Calculated properties

neutral complex [Mg(C<sub>6</sub>H<sub>6</sub>O<sub>7</sub>)(H<sub>2</sub>O)<sub>3</sub>] in water, octahedral, singlet, ligand bound by 1 alcohol OH and 2 carboxyl O, protonated at carboxyl O and coordinated alcohol O; ligand, in any protonation state: citrate by B3LYP-D4/C-PCM with no outer waters -> smallest bond length r(Mg–O) to a ligand carboxyl group 2.010 angstrom, longest Mg–O coordination bond length to a carboxyl donor atom 2.069 angstrom, interatomic distance between Mg and the ligand's alcohol OH 2.145 angstrom, shortest Mg–OH2 bond length 2.074 angstrom, maximum Mg–O distance to coordinated water 2.081 angstrom